Relaxed structures from a DFT study of N on O's site near the interface of amorphous SiO2 on amorphous InGaZnO4

They can include metastable forms and reference structures, such as a clean host or a free molecule. Learned potentials proposed many of the starting structures, and made any amorphous part.

A periodic cell (Ga20In20NO149Si35Zn20, charge +5), relaxed in r2SCAN:
245
Lattice="11 0 0 0 11 0 0 0 26.3236" pbc="T T T"
Si 9.382 10.113 0.043
O 7.683 10.004 0.129
O 4.718 10.289 0.224
O 9.857 0.552 0.493
O 6.814 1.924 0.526
Zn 8.933 2.144 0.545
Zn 0.524 5.81 0.476
O 1.604 7.487 0.498
Ga 6.333 0.17 0.704
O 2.143 2.527 0.726
O 4.703 3.757 0.652
O 2.041 10.405 0.806
In 5.464 5.827 0.914
O 9.635 6.02 1.002
O 6.736 7.478 1.127
O 10.068 9.037 1.082
Ga 0.941 8.816 1.79
Zn 3.069 3.915 1.912
In 8.724 7.591 1.879
O 9.21 3.273 2.097
O 1.168 4.815 2.149
In 1.883 1.042 2.154
Zn 4.574 9.505 2.494
O 6.077 10.884 2.485
O 4.353 5.502 2.683
Ga 10.804 3.709 2.826
O 2.688 8.532 2.786
O 10.969 7.607 3.09
O 0.708 10.342 3.149
O 6.085 2.966 3.226
O 3.493 0.01 3.313
Zn 7.917 2.57 3.256
O 3.25 2.629 3.406
O 0.624 2.176 3.455
O 8.204 8.617 3.637
Zn 0.888 6.045 3.729
Zn 3.694 7.094 3.651
Ga 5.606 4.635 3.779
Zn 7.472 10.378 3.754
In 5.046 1.31 3.93
O 7.071 5.758 3.87
O 8.586 0.963 4.117
O 5.124 8.377 4.134
Ga 2.251 9.876 4.093
O 10.429 4.686 4.441
In 10.65 0.682 4.59
Zn 6.837 7.542 4.713
In 9.986 8.275 4.803
O 2.422 6.269 4.916
Ga 2.493 2.263 5.047
O 6.269 0.037 5.232
In 8.482 5.085 5.293
O 1.71 0.626 5.429
O 4.84 4.748 5.473
O 7.374 3.35 5.66
O 2.543 9.095 5.698
O 4.202 1.967 5.849
Zn 5.085 9.492 5.769
O 10.161 10.036 5.801
O 8.616 7.07 5.918
Ga 3.152 5.029 6.148
In 7.938 1.32 6.188
O 10.124 1.991 6.214
Zn 10.899 3.782 6.185
O 0.206 7.174 6.221
O 1.904 3.622 6.261
Ga 1.954 7.56 6.484
Ga 5.732 3.635 6.709
O 6.16 8.073 6.782
In 2.013 10.571 7.226
O 9.51 4.876 7.303
O 3.1 6.401 7.424
O 4.241 10.256 7.397
Ga 4.556 1.084 7.496
O 6.191 1.917 7.471
Ga 9.963 6.755 7.529
Zn 9.891 10.04 7.701
O 6.564 5.026 7.757
Zn 5.299 6.594 7.794
Ga 7.45 8.84 7.831
O 7.889 10.718 7.781
O 4.097 3.993 7.925
Zn 10.5 1.813 8.16
O 2.836 1.371 8.307
O 9.165 8.278 8.328
O 1.726 8.67 8.258
O 0.334 0.081 8.438
O 8.618 2.263 8.396
Ga 2.481 3.196 8.407
Ga 8.037 4.061 8.461
O 0.661 3.357 8.75
O 0.285 6.339 8.986
Ga 7.079 1.183 9.072
O 4.421 7.553 9.342
In 4.772 9.611 9.41
O 5.21 0.665 9.541
In 2.282 6.983 9.454
O 6.749 8.846 9.573
Ga 10.808 4.704 9.669
O 6.707 3.149 9.762
Zn 5.033 4.082 9.79
O 8.946 4.865 9.918
Zn 0.976 9.624 9.859
O 3.24 3.248 10.309
In 3.207 1.184 10.531
O 2.948 10.118 10.482
O 7.851 0.554 10.74
O 10.277 10.016 10.704
In 8.319 9.389 10.759
O 6.132 5.68 10.911
O 3.285 5.918 11.036
Ga 4.834 6.923 11.063
Ga 7.923 5.685 11.249
O 9.852 2.452 11.322
Ga 10.438 0.728 11.362
In 7.803 2.586 11.387
O 0.529 4.931 11.4
O 1.499 8.088 11.363
O 1.242 1.133 11.508
Zn 2.449 4.35 11.745
O 8.876 7.217 11.676
O 4.779 8.524 12.012
In 10.976 6.926 12.11
O 5.975 2.515 12.535
In 2.833 9.381 12.483
Zn 10.339 3.872 12.611
O 8.149 4.37 12.577
O 3.654 0.915 12.728
O 7.583 9.444 12.755
O 9.917 0.085 13.161
Zn 7.919 0.253 13.401
Si 5.055 1.449 13.363
In 1.579 1.467 13.521
O 2.55 3.395 13.478
Ga 5.787 9.186 13.465
Zn 8.505 7.909 13.568
O 10.455 8.399 13.641
O 5.952 0.144 13.665
O 10.45 5.59 13.722
O 1.338 10.311 13.773
Si 10.747 9.954 13.989
O 10.866 2.598 14.087
In 6.862 3.686 14.15
O 8.186 2.015 14.251
O 6.603 7.705 14.311
O 4.065 9.308 14.411
O 4.76 2.509 14.656
Si 3.316 3.31 14.91
Si 9.562 2.476 15.037
O 6.248 5.207 15.235
Si 9.807 5.474 15.187
O 8.586 6.569 15.334
O 9.121 4.011 15.444
Si 6.908 6.634 15.498
O 10.289 10.073 15.543
O 3.362 4.785 15.556
N 1.196 7.708 15.654
O 2.457 2.16 15.767
Si 4.11 9.769 15.99
O 5.458 10.604 16.248
O 9.845 1.541 16.299
O 10.994 5.686 16.263
O 2.784 10.654 16.327
O 1.125 8.332 16.536
O 7.964 10.746 16.606
Si 9.556 10.984 16.675
O 6.487 7.227 16.921
O 4.143 8.501 16.973
Si 2.59 1.091 17.075
Si 3.532 4.904 17.201
Si 6.556 0.144 17.309
O 4.535 3.678 17.414
O 6.374 1.755 17.457
O 2.008 4.755 17.74
Si 0.505 5.36 17.788
Si 5.141 7.5 17.794
O 1.256 1.169 17.936
O 4.227 6.175 17.854
O 3.857 1.336 18.032
O 10.184 10.622 18.098
Si 5.079 2.398 18.209
O 0.529 6.869 18.378
O 10.488 4.376 18.523
O 6.391 10.51 18.769
Si 0.092 0.665 18.968
O 5.671 8.056 19.209
O 10.117 1.894 19.335
O 2.56 8.002 19.647
O 5.424 2.832 19.706
Si 10.317 3.413 19.84
Si 1.114 7.296 19.836
Si 5.791 9.54 19.919
O 0.706 10.929 20.24
O 4.258 9.883 20.318
O 3.153 3.967 20.412
O 0.128 8.357 20.532
O 1.28 5.92 20.633
O 0.682 3.412 20.689
O 9.063 3.939 20.711
Si 4.703 3.761 20.827
O 5.324 5.256 20.917
Si 3.314 8.715 20.919
Si 1.796 4.474 21.132
Si 0.661 9.701 21.3
O 6.641 9.675 21.267
O 4.111 7.562 21.723
O 2.165 9.396 21.825
Si 5.097 6.342 22.109
O 4.837 3.006 22.234
Si 8.785 3.899 22.312
O 6.55 6.944 22.419
O 10.719 10.033 22.533
O 7.461 3.035 22.613
O 2.012 4.62 22.711
O 5.995 0.792 22.821
O 8.97 8.055 22.821
Si 6.665 10.321 22.784
O 10.15 3.35 22.984
O 8.604 5.392 22.974
Si 6.056 2.371 23.09
O 8.234 10.584 23.1
Si 7.946 6.87 23.195
Si 9.427 9.537 23.34
O 4.454 5.539 23.386
Si 2.995 5.024 23.922
O 5.983 9.358 23.868
Si 10.603 3.418 24.542
O 5.776 2.731 24.643
O 2.411 6.324 24.717
O 0.781 2.342 24.789
O 3.035 3.686 24.847
O 7.681 6.923 24.81
O 9.785 9.536 24.911
O 10.934 4.919 25.118
O 2.88 9.081 25.078
O 3.021 0.906 25.174
O 9.167 3.168 25.304
Si 2.274 2.358 25.43
In 8.758 5.262 25.646
In 6.272 8.415 25.615
Si 2.809 7.562 25.689
Si 3.152 10.454 25.922
Si 5.997 3.199 26.166
O 4.362 7.283 26.183
O 6.912 4.557 26.303

A periodic cell (Ga20In20NO149Si35Zn20, charge +4, net moment 1 μB), relaxed in r2SCAN:
245
Lattice="11 0 0 0 11 0 0 0 26.3236" pbc="T T T"
O 6.905 4.57 -0.002
O 7.686 10.014 0.138
Si 9.387 10.128 0.058
O 4.729 10.302 0.196
O 9.855 0.566 0.512
O 6.801 1.933 0.54
Zn 0.512 5.817 0.489
O 1.593 7.499 0.509
Zn 8.922 2.155 0.565
Ga 6.331 0.177 0.713
O 2.147 2.534 0.728
O 4.691 3.771 0.654
O 2.057 10.419 0.815
In 5.453 5.84 0.926
O 9.621 6.035 0.999
O 6.712 7.501 1.142
O 10.064 9.045 1.096
Ga 0.932 8.812 1.809
Zn 3.057 3.917 1.925
In 8.707 7.603 1.872
O 9.18 3.288 2.118
In 1.883 1.047 2.161
O 1.152 4.811 2.158
Zn 4.577 9.49 2.526
O 6.067 10.869 2.489
O 4.337 5.498 2.691
Ga 10.785 3.704 2.831
O 2.693 8.529 2.796
O 10.971 7.601 3.098
O 6.06 2.951 3.223
O 0.708 10.332 3.154
O 3.492 0.004 3.324
Zn 7.899 2.568 3.283
O 0.598 2.161 3.441
O 3.231 2.62 3.419
O 8.194 8.608 3.639
Zn 0.876 6.034 3.749
Zn 3.683 7.087 3.676
Ga 5.585 4.619 3.785
Zn 7.462 10.368 3.763
O 7.049 5.74 3.876
In 5.039 1.297 3.952
O 8.574 0.951 4.126
Ga 2.248 9.874 4.105
O 5.122 8.361 4.16
O 10.421 4.675 4.449
In 10.64 0.672 4.591
Zn 6.836 7.525 4.731
In 9.976 8.266 4.804
O 2.413 6.258 4.931
Ga 2.491 2.252 5.069
O 6.26 0.018 5.241
In 8.466 5.062 5.293
O 1.703 0.613 5.431
O 4.818 4.72 5.478
O 7.355 3.323 5.644
O 2.54 9.083 5.704
Zn 5.079 9.477 5.799
O 10.147 10.027 5.801
O 4.191 1.945 5.874
O 8.604 7.051 5.902
In 7.936 1.304 6.202
O 10.123 1.977 6.215
Zn 10.89 3.77 6.197
Ga 3.137 5.017 6.168
O 0.196 7.167 6.217
O 1.89 3.612 6.262
Ga 1.942 7.557 6.507
Ga 5.716 3.612 6.713
O 6.153 8.055 6.805
In 2.007 10.56 7.236
O 9.49 4.858 7.29
O 3.095 6.392 7.436
O 4.23 10.241 7.422
Ga 4.54 1.071 7.541
O 6.18 1.901 7.477
Ga 9.952 6.733 7.524
Zn 9.88 10.017 7.708
O 6.555 5.006 7.75
Zn 5.285 6.579 7.818
O 7.88 10.703 7.785
O 4.083 3.975 7.939
Ga 7.433 8.831 7.861
Zn 10.492 1.793 8.169
O 2.814 1.355 8.334
O 9.152 8.254 8.318
O 1.716 8.66 8.257
O 0.325 0.061 8.432
O 8.607 2.249 8.377
Ga 2.474 3.18 8.451
Ga 8.024 4.045 8.473
O 0.648 3.339 8.756
O 0.285 6.302 8.947
Ga 7.069 1.177 9.078
O 4.403 7.543 9.361
O 5.179 0.665 9.544
In 2.258 6.974 9.47
In 4.747 9.603 9.455
O 6.733 8.847 9.598
Ga 10.797 4.691 9.674
O 6.71 3.132 9.771
Zn 5.032 4.059 9.812
O 8.937 4.874 9.905
Zn 0.955 9.616 9.878
O 3.234 3.241 10.329
In 3.186 1.167 10.584
O 2.934 10.097 10.551
O 7.796 0.542 10.731
O 10.245 10.05 10.694
In 8.296 9.4 10.801
O 6.11 5.66 10.883
O 3.255 5.929 11.078
Ga 4.82 6.905 11.081
Ga 7.904 5.673 11.246
O 9.813 2.441 11.326
O 1.424 8.074 11.282
Ga 10.435 0.73 11.414
In 7.763 2.547 11.43
O 0.515 4.923 11.398
O 1.226 1.179 11.534
O 8.834 7.214 11.675
Zn 2.434 4.346 11.773
In 10.945 6.913 12.128
O 4.762 8.488 12.051
In 2.775 9.253 12.542
O 5.948 2.556 12.559
Zn 10.315 3.862 12.607
O 8.12 4.361 12.566
O 3.646 0.964 12.754
O 7.564 9.445 12.786
O 9.914 0.081 13.196
Si 5.048 1.476 13.389
Zn 7.926 0.218 13.502
O 2.543 3.413 13.505
Ga 5.769 9.201 13.494
In 1.586 1.463 13.559
Zn 8.495 7.901 13.593
O 10.425 8.414 13.589
O 5.95 0.17 13.661
O 10.384 5.574 13.701
O 1.328 10.317 13.773
Si 10.748 9.934 14.024
O 10.857 2.606 14.086
O 8.176 2.009 14.247
In 6.875 3.704 14.184
N 1.98 7.303 14.185
O 6.593 7.735 14.364
O 4.088 9.352 14.437
O 4.761 2.524 14.691
Si 3.316 3.327 14.934
Si 9.553 2.477 15.034
O 6.228 5.232 15.238
Si 9.796 5.467 15.194
O 8.578 6.569 15.344
O 2.084 7.384 15.312
O 9.062 4.006 15.414
Si 6.908 6.646 15.53
O 3.383 4.798 15.576
O 10.269 10.056 15.564
O 2.449 2.181 15.786
Si 4.109 9.802 16.018
O 10.988 5.595 16.234
O 9.848 1.542 16.29
O 2.786 10.684 16.349
O 5.444 10.678 16.253
O 7.955 10.773 16.598
Si 9.555 10.985 16.684
O 6.516 7.209 16.973
O 4.222 8.557 17.014
Si 2.585 1.111 17.097
Si 3.532 4.934 17.223
Si 6.554 0.174 17.316
O 6.382 1.785 17.493
O 4.552 3.72 17.452
O 2.014 4.765 17.754
Si 0.518 5.416 17.753
Si 5.165 7.518 17.828
O 4.226 6.21 17.87
O 1.249 1.198 17.954
O 3.85 1.375 18.054
O 10.148 10.675 18.132
Si 5.079 2.427 18.231
O 0.576 6.927 18.311
O 10.499 4.462 18.55
O 6.402 10.515 18.767
Si 0.074 0.715 18.98
O 10.121 1.964 19.34
O 5.696 8.06 19.253
O 2.598 8.054 19.632
O 5.426 2.844 19.735
Si 10.322 3.486 19.841
Si 1.144 7.346 19.761
Si 5.816 9.556 19.933
O 0.679 10.989 20.266
O 3.153 3.986 20.421
O 4.293 9.911 20.353
O 0.154 8.396 20.483
O 1.32 5.983 20.598
O 0.673 3.476 20.714
O 9.06 3.989 20.726
Si 4.697 3.778 20.843
O 5.318 5.274 20.938
Si 3.325 8.746 20.921
Si 1.799 4.538 21.117
Si 0.664 9.725 21.282
O 6.681 9.704 21.273
O 4.104 7.587 21.742
O 2.171 9.435 21.814
Si 5.09 6.365 22.122
O 4.829 3.025 22.255
Si 8.783 3.924 22.321
O 6.547 6.962 22.429
O 10.728 10.019 22.534
O 7.455 3.062 22.616
O 2.013 4.682 22.701
O 6.009 0.812 22.831
O 8.965 8.068 22.846
Si 6.685 10.342 22.791
O 10.14 3.363 22.998
O 8.597 5.407 23.014
Si 6.056 2.392 23.098
O 8.251 10.605 23.125
Si 7.935 6.889 23.217
O 4.455 5.566 23.408
Si 9.439 9.549 23.355
Si 2.989 5.048 23.924
O 5.995 9.374 23.867
Si 10.592 3.425 24.556
O 5.779 2.748 24.653
O 2.402 6.337 24.735
O 0.771 2.348 24.8
O 3.02 3.698 24.836
O 7.662 6.942 24.831
O 9.801 9.553 24.926
O 10.931 4.924 25.132
O 2.872 9.092 25.083
O 3.016 0.919 25.17
O 9.156 3.176 25.317
Si 2.267 2.371 25.43
In 8.749 5.269 25.646
In 6.252 8.439 25.624
Si 2.798 7.577 25.702
Si 3.155 10.469 25.921
Si 5.991 3.211 26.178
O 4.35 7.3 26.2

A periodic cell (Ga20In20NO149Si35Zn20, charge +4, net moment 1 μB), relaxed in r2SCAN:
245
Lattice="11 0 0 0 11 0 0 0 26.3236" pbc="T T T"
Si 9.408 10.184 0.031
O 7.735 10.075 0.16
Zn 0.614 5.768 0.338
O 4.659 10.332 0.319
O 6.756 1.917 0.497
O 1.693 7.475 0.529
O 9.904 0.643 0.571
Zn 8.753 2.226 0.702
O 2.055 2.438 0.654
O 4.636 3.739 0.666
O 1.9 10.392 0.663
Ga 6.311 0.18 0.752
In 5.478 5.776 0.934
O 9.722 6.016 0.872
O 10.155 9.107 1.002
O 6.831 7.432 1.284
In 0.828 0.966 1.536
Ga 0.992 8.821 1.793
Zn 2.867 3.74 1.916
In 8.98 7.586 1.851
O 1.102 4.824 2.034
O 9.021 3.378 2.183
Zn 4.453 9.754 2.464
O 6.17 10.843 2.518
O 4.35 5.716 2.648
O 2.657 8.789 2.744
Ga 10.671 3.826 2.801
O 10.917 7.683 3.07
O 0.604 10.442 3.073
O 0.489 2.204 3.178
O 5.963 2.943 3.215
O 3.543 0.326 3.328
Zn 3.572 7.271 3.538
Zn 6.541 7.463 3.5
Zn 7.856 2.916 3.619
Zn 0.819 6.062 3.645
O 8.224 8.564 3.562
O 3.296 3.475 3.78
Ga 5.188 4.503 3.802
Zn 7.598 10.387 3.792
O 6.868 5.628 3.915
O 5.043 8.511 4.01
Ga 2.228 10.251 4.017
O 8.569 1.049 4.14
In 5.244 1.223 4.063
O 10.431 4.819 4.365
In 10.649 0.808 4.581
O 2.343 6.431 4.795
In 9.891 8.3 4.888
Ga 2.636 2.397 5.09
O 6.372 10.922 5.3
O 1.74 0.809 5.355
O 2.359 9.249 5.55
O 7.334 3.301 5.583
O 4.814 4.878 5.606
In 7.871 5.405 5.737
Zn 5.233 9.343 5.809
O 10.126 10.123 5.784
O 4.321 2.031 5.924
Ga 3.024 5.146 5.946
Zn 10.771 3.945 6.061
O 10.194 2.099 6.178
O 0.136 7.193 6.201
In 8.018 1.291 6.254
O 8.491 7.362 6.297
O 1.934 3.695 6.358
Ga 1.886 7.695 6.377
Ga 5.628 3.529 6.716
O 5.897 8.033 7.101
O 9.439 4.935 7.233
In 2.039 10.652 7.164
O 3.005 6.451 7.306
O 4.196 10.222 7.352
O 6.259 1.858 7.501
Ga 4.639 0.997 7.612
O 6.701 4.963 7.596
Ga 9.996 6.778 7.624
Zn 9.896 10.045 7.742
Zn 5.103 6.388 7.795
Ga 7.523 8.592 7.787
O 7.903 10.593 7.786
Zn 10.619 1.867 8.107
O 4.25 4.074 8.09
O 1.678 8.725 8.12
O 2.921 1.439 8.333
O 8.688 2.172 8.326
O 0.385 0.114 8.367
Ga 2.574 3.277 8.407
Ga 8.084 3.96 8.485
O 9.276 8.297 8.548
O 0.758 3.317 8.82
O 0.331 6.211 8.904
Ga 7.164 1.036 9.071
In 2.175 7.08 9.307
In 4.824 9.438 9.365
O 5.262 0.544 9.501
O 4.258 7.295 9.514
O 6.783 8.683 9.575
Ga 10.883 4.63 9.736
O 6.82 3.091 9.752
Zn 5.147 3.973 9.935
O 9.024 4.812 9.884
Zn 1.04 9.689 9.853
O 3.326 3.307 10.413
O 3.001 10.059 10.459
In 3.259 1.156 10.562
O 10.325 10.063 10.643
O 7.889 0.478 10.728
In 8.416 9.252 10.707
O 6.2 5.634 10.813
O 1.468 8.008 11.122
Ga 8 5.622 11.235
Ga 4.996 6.922 11.199
O 9.898 2.426 11.309
Ga 10.514 0.711 11.396
In 7.84 2.481 11.431
O 0.651 4.89 11.409
O 1.314 1.143 11.508
O 8.949 7.146 11.649
Zn 2.528 4.341 11.893
O 4.972 8.627 11.904
O 3.588 6.022 12.064
In 0.116 6.858 12.24
O 5.989 2.509 12.508
O 8.136 4.301 12.535
In 2.908 9.156 12.479
Zn 10.419 3.804 12.617
O 3.74 0.882 12.71
O 7.684 9.403 12.725
O 10.048 0.054 13.184
N 2.99 6.926 13.179
Zn 8.046 0.169 13.398
Si 5.125 1.415 13.362
In 1.656 1.363 13.548
O 2.602 3.278 13.529
Zn 8.563 7.84 13.544
Ga 5.884 9.21 13.455
O 1.928 6.42 13.566
O 10.469 8.376 13.58
O 6.067 0.144 13.664
O 10.319 5.486 13.673
O 1.432 10.213 13.724
Si 10.844 9.875 14.013
O 10.93 2.547 14.098
O 8.246 1.958 14.175
In 6.917 3.654 14.161
O 6.656 7.675 14.281
O 4.187 9.331 14.391
O 4.841 2.453 14.675
Si 3.388 3.243 14.945
Si 9.599 2.421 15.01
O 6.27 5.187 15.213
Si 9.801 5.4 15.187
O 9.073 3.934 15.412
O 8.611 6.522 15.36
Si 6.942 6.609 15.483
O 3.443 4.721 15.566
O 10.358 10.033 15.552
O 2.533 2.105 15.806
Si 4.152 9.723 15.981
O 0.015 5.511 16.203
O 9.859 1.497 16.283
O 2.835 10.613 16.331
O 5.493 10.576 16.285
O 8.007 10.695 16.611
Si 9.605 10.933 16.668
O 6.531 7.201 16.911
O 4.203 8.462 16.968
Si 2.646 1.031 17.096
Si 3.57 4.872 17.202
Si 6.606 0.1 17.325
O 6.419 1.712 17.504
O 4.557 3.629 17.452
O 2.05 4.736 17.743
Si 0.55 5.371 17.717
Si 5.182 7.462 17.781
O 1.299 1.153 17.938
O 4.298 6.121 17.872
O 3.898 1.274 18.08
O 10.194 10.642 18.126
Si 5.108 2.349 18.231
O 0.582 6.887 18.27
O 10.539 4.434 18.558
O 6.469 10.469 18.799
Si 0.12 0.688 18.959
O 5.707 8.014 19.213
O 10.17 1.937 19.341
O 2.611 7.996 19.601
O 5.435 2.801 19.736
Si 1.142 7.318 19.713
Si 10.346 3.461 19.842
Si 5.825 9.498 19.915
O 4.295 9.86 20.31
O 0.735 10.974 20.252
O 3.163 4.013 20.403
O 0.161 8.387 20.426
O 1.292 5.976 20.591
O 9.063 3.954 20.721
O 0.677 3.466 20.752
Si 4.7 3.751 20.821
Si 3.34 8.689 20.882
O 5.374 5.224 20.955
Si 1.804 4.545 21.104
Si 0.695 9.694 21.238
O 6.627 9.612 21.306
O 4.132 7.541 21.716
O 2.188 9.369 21.789
Si 5.122 6.331 22.115
O 4.776 2.982 22.234
Si 8.75 3.886 22.307
O 6.568 6.945 22.461
O 10.757 9.99 22.492
O 7.395 3.067 22.614
O 2.031 4.707 22.689
O 5.99 0.776 22.817
Si 6.683 10.313 22.789
O 8.988 8.059 22.913
O 10.063 3.255 23.003
O 8.605 5.373 23.04
O 8.263 10.613 23.02
Si 6.005 2.358 23.076
Si 7.955 6.869 23.245
Si 9.452 9.579 23.305
O 4.485 5.541 23.409
Si 3.018 5.026 23.908
O 6.083 9.391 23.965
Si 10.584 3.333 24.531
O 5.703 2.703 24.633
O 0.776 2.252 24.727
O 3.021 3.66 24.8
O 2.465 6.289 24.79
O 7.689 6.911 24.869
O 9.821 9.729 24.877
O 10.951 4.842 25.042
O 3.044 0.887 25.113
O 2.964 9.059 25.076
Si 2.277 2.328 25.357
O 9.199 3.086 25.387
In 8.757 5.186 25.613
Si 2.892 7.555 25.717
In 6.342 8.39 25.694
Si 3.136 10.459 25.905
Si 5.915 3.182 26.15
O 4.463 7.293 26.188
O 6.867 4.525 26.251

A periodic cell (Ga20In20NO149Si35Zn20, charge +5), relaxed in r2SCAN:
245
Lattice="11 0 0 0 11 0 0 0 26.3236" pbc="T T T"
Si 9.381 10.238 0.026
O 7.707 10.124 0.175
Zn 0.592 5.839 0.325
O 4.617 10.403 0.349
O 6.726 1.977 0.541
O 1.676 7.539 0.53
O 9.87 0.699 0.568
Ga 6.283 0.231 0.746
Zn 8.723 2.278 0.7
O 2.089 2.513 0.718
O 4.613 3.8 0.69
O 1.86 10.463 0.659
In 5.435 5.825 0.903
O 9.704 6.071 0.887
O 10.13 9.165 1.002
O 6.811 7.474 1.294
In 0.791 1.052 1.515
Ga 0.959 8.908 1.771
In 8.969 7.643 1.861
Zn 2.84 3.846 2.002
O 1.051 4.896 2.041
O 8.972 3.461 2.168
Zn 4.4 9.854 2.444
O 6.135 10.911 2.525
O 4.389 5.792 2.688
O 2.632 8.88 2.728
Ga 10.616 3.896 2.808
O 10.872 7.783 3.096
O 0.566 10.524 3.053
O 0.44 2.277 3.17
O 5.866 3.048 3.236
O 3.505 0.421 3.384
Zn 6.515 7.553 3.436
Zn 3.524 7.348 3.499
Zn 7.798 2.956 3.57
Zn 0.732 6.14 3.602
O 8.204 8.622 3.575
Zn 7.605 10.448 3.751
Ga 5.345 4.688 3.853
O 6.947 5.744 3.945
O 3.055 3.753 3.963
O 5.008 8.569 3.999
Ga 2.177 10.307 4.013
O 8.532 1.128 4.083
In 5.253 1.274 4.071
O 10.363 4.883 4.394
In 10.597 0.863 4.549
O 2.264 6.52 4.737
In 9.844 8.375 4.931
Ga 2.569 2.404 5.092
O 1.667 0.842 5.347
O 6.402 10.978 5.292
O 7.304 3.34 5.54
O 2.093 9.27 5.52
O 4.822 4.999 5.639
Ga 2.951 5.08 5.671
In 7.963 5.399 5.742
Zn 5.266 9.399 5.747
O 9.935 10.23 5.798
O 4.29 2.115 5.877
Zn 10.798 3.978 6.075
In 8.009 1.327 6.222
O 10.171 2.143 6.164
O 0.051 7.271 6.269
O 1.899 3.702 6.405
O 8.393 7.414 6.37
Ga 1.844 7.671 6.36
Ga 5.627 3.574 6.712
O 4.092 10.315 7.12
In 1.935 10.668 7.133
O 2.912 6.363 7.223
O 5.731 8.155 7.237
O 9.46 4.959 7.256
Ga 4.584 1.052 7.528
O 6.229 1.876 7.46
O 6.731 4.958 7.59
Zn 4.957 6.303 7.624
Ga 9.964 6.792 7.702
Ga 7.477 8.52 7.794
Zn 9.78 10.077 7.774
O 7.781 10.488 7.837
Zn 10.601 1.874 8.095
O 4.277 4.087 8.111
O 1.781 8.72 8.143
O 2.888 1.452 8.298
O 8.645 2.119 8.279
O 0.312 0.088 8.366
Ga 2.574 3.301 8.357
Ga 8.052 3.913 8.509
O 9.2 8.294 8.637
O 0.76 3.297 8.826
Ga 7.092 0.976 9.025
O 0.293 6.238 8.979
In 4.68 9.388 9.008
In 2.188 7.019 9.287
O 5.214 0.442 9.363
O 4.255 7.251 9.444
Ga 10.895 4.601 9.739
O 6.67 8.493 9.728
O 6.807 3.04 9.772
O 9.043 4.732 9.889
Zn 1.067 9.641 9.852
Zn 5.161 4.003 9.959
O 3.356 3.267 10.418
O 3.021 10.012 10.397
In 3.292 1.112 10.536
O 7.833 0.385 10.647
In 8.421 9.247 10.712
O 10.37 9.996 10.679
O 6.265 5.634 10.823
Ga 5.551 7.29 10.791
O 1.549 7.92 11.166
O 9.91 2.321 11.302
Ga 8.053 5.523 11.273
Ga 10.588 0.638 11.444
In 7.854 2.355 11.425
O 0.681 4.842 11.409
O 1.373 1.1 11.536
O 8.962 7.08 11.668
Zn 2.519 4.202 11.919
O 5.011 8.578 11.975
O 3.676 5.944 12.14
In 0.098 6.816 12.207
In 2.996 9.133 12.448
O 6.036 2.425 12.525
O 8.197 4.186 12.536
Zn 10.424 3.73 12.604
O 3.8 0.789 12.697
O 7.734 9.359 12.738
N 3.046 6.721 12.929
O 10.099 10.979 13.218
Si 5.17 1.337 13.38
Zn 8.101 0.073 13.546
O 2.084 6.232 13.511
Ga 5.917 9.155 13.505
In 1.718 1.282 13.589
O 2.666 3.184 13.556
Zn 8.604 7.8 13.575
O 10.527 8.298 13.6
O 6.112 0.074 13.716
O 10.386 5.433 13.662
O 1.49 10.133 13.723
Si 10.905 9.798 14.039
O 10.978 2.486 14.076
O 8.298 1.892 14.2
In 6.966 3.579 14.18
O 6.724 7.678 14.362
O 4.195 9.247 14.409
O 4.893 2.381 14.691
Si 9.662 2.367 15.012
Si 3.441 3.165 14.982
O 6.311 5.149 15.169
Si 9.862 5.349 15.179
O 9.136 3.882 15.4
O 8.664 6.459 15.352
Si 6.997 6.551 15.51
O 3.465 4.656 15.579
O 10.405 9.96 15.574
O 2.582 2.009 15.817
Si 4.178 9.642 16.005
O 0.073 5.469 16.196
O 9.937 1.438 16.276
O 5.511 10.517 16.292
O 2.858 10.521 16.374
O 8.037 10.678 16.564
Si 9.643 10.883 16.673
O 6.596 7.084 16.962
O 4.274 8.368 16.968
Si 2.673 0.947 17.127
Si 3.589 4.814 17.222
Si 6.637 0.048 17.317
O 4.55 3.542 17.444
O 6.433 1.655 17.527
Si 0.571 5.35 17.727
O 2.068 4.708 17.762
Si 5.239 7.377 17.812
O 1.315 1.096 17.944
O 4.346 6.041 17.902
O 3.921 1.197 18.115
O 10.191 10.614 18.147
Si 5.12 2.288 18.257
O 0.589 6.873 18.261
O 10.547 4.426 18.564
O 6.539 10.389 18.779
Si 0.123 0.67 18.969
O 5.746 7.956 19.238
O 10.185 1.932 19.331
O 2.614 7.989 19.578
Si 1.145 7.313 19.704
O 5.436 2.782 19.751
Si 10.353 3.451 19.85
Si 5.856 9.457 19.907
O 4.319 9.838 20.257
O 0.728 10.974 20.273
O 3.168 4.008 20.415
O 0.171 8.382 20.427
O 1.298 5.971 20.581
O 9.069 3.938 20.734
O 0.681 3.462 20.766
Si 4.705 3.746 20.83
Si 3.352 8.687 20.85
O 5.384 5.217 20.96
Si 1.808 4.545 21.109
Si 0.709 9.686 21.245
O 6.625 9.615 21.311
O 4.137 7.541 21.694
O 2.214 9.373 21.769
Si 5.127 6.339 22.105
O 4.779 2.997 22.254
Si 8.757 3.898 22.32
O 6.569 6.961 22.454
O 10.788 9.972 22.517
O 7.402 3.086 22.651
O 2.03 4.73 22.695
O 6 0.797 22.829
Si 6.693 10.336 22.781
O 8.989 8.075 22.92
O 10.075 3.28 23.026
O 8.607 5.392 23.043
O 8.277 10.633 22.99
Si 6.008 2.378 23.097
Si 7.954 6.886 23.238
Si 9.457 9.595 23.3
O 4.485 5.575 23.415
Si 3.009 5.085 23.908
O 6.091 9.426 23.97
Si 10.577 3.389 24.556
O 5.687 2.717 24.657
O 0.767 2.319 24.817
O 3.009 3.743 24.838
O 2.453 6.364 24.772
O 7.676 6.938 24.865
O 9.79 9.768 24.881
O 10.932 4.907 25.049
O 3.035 0.969 25.143
O 2.943 9.134 25.08
Si 2.282 2.413 25.41
O 9.185 3.147 25.403
In 8.738 5.234 25.625
Si 2.87 7.625 25.706
In 6.348 8.422 25.683
Si 3.106 10.531 25.91
Si 5.888 3.23 26.164
O 4.44 7.364 26.193
O 6.84 4.574 26.253
